compound, space group, system, theory, remark, surface energy [J/m2]
cubic MnFe3, Pm-3n, (310) facet, DFT (r2SCAN), -, 2.52
monoclinic Bi5Rh2O12, C2/m, (001) facet, DFT (r2SCAN), -, 0.45
rhombohedral In3PTe3, R3m, (11-20) facet, r2SCAN+rVV10, -, 0.49
Zr5Si2Sb2, Cmce, (100) surface, DFT (r2SCAN), -, 0.80
PtGe2, Pnnm, (001) surface, DFT (r2SCAN), -, 1.08
monoclinic ordered Sr0.2Ca0.8O, C2/m, (101) facet, DFT (r2SCAN), -, 0.73
tetragonal Cu2BeSiS4, I-42m, (101) facet, DFT (r2SCAN), -, 0.59
ZnSc2O4 spinel, -, (100) facet, r2SCAN+rVV10, -, 1.44
trigonal ordered Sn0.25Si0.75O2, P3_221, (20-21) facet, DFT (r2SCAN), -, 1.12
monoclinic Sc6Se5, C2/m, (131) facet, DFT (r2SCAN), -, 0.46
tetragonal strontium titanium trioxide, I4/mcm, (100) facet, r2SCAN+U, -, 1.20
orthorhombic CaPdZn, Pnma, (100) facet, DFT (r2SCAN), -, 1.04
cubic AgAl5S8, F-43m, (110) facet, r2SCAN+rVV10, -, 0.79
rhombohedral PdSnF6, R-3, (0001) facet, DFT (r2SCAN), may be polar, 1.71
monoclinic Hf5NbC6, C2/m, (10-1) facet, DFT (r2SCAN), -, 1.77
Mg2CdTeSe2, Cmc21, (010) surface, DFT (r2SCAN), -, 0.40
orthorhombic CaNbO3, Pnma, (012) facet, DFT (PBEsol), perhaps lowered by a distortion, 1.27
orthorhombic NbW3Mo2, Imma, (013) facet, DFT (r2SCAN), -, 3.44
orthorhombic Ba2CaAs2, Ibam, (121) facet, r2SCAN+rVV10, -, 0.65
tetragonal CaIn2Bi, P4/nmm, (001) facet, r2SCAN+rVV10, -, 0.33
rhombohedral La4Ti3O12, R-3, (10-17) facet, r2SCAN+rVV10, -, 1.35
monoclinic ordered K1.5Na0.5RuO4, C2/c, (100) facet, DFT (r2SCAN), -, 0.37
Al5Sb3Te3, Pmm2, (121) surface, r2SCAN+rVV10, -, 0.68
trigonal Ti4TaOs, P3m1, (01-12) facet, DFT (r2SCAN), -, 2.19
SrCu4Si3, P4/mmm, (112) surface, DFT (r2SCAN), -, 1.00
cubic Zr4Pt2N, Fd-3m, (111) facet, r2SCAN+rVV10, -, 2.40
trigonal GaSiO3, P-31m, (11-20) facet, DFT (r2SCAN), -, 0.58
tetragonal Sc4O5, I4/m, (101) facet, DFT (r2SCAN), -, 1.50
tetragonal Sr3Hg2, P4/mbm, (210) facet, DFT (r2SCAN), -, 0.50
orthorhombic magnesium tin nitride, -, (010) facet, DFT (r2SCAN), -, 1.77
tetragonal Ca2LaAgF8, I4/mmm, (213) facet, DFT (r2SCAN), -, 0.58
monoclinic LiYO2, P21/c, (011) surface, DFT (r2SCAN), -, 0.93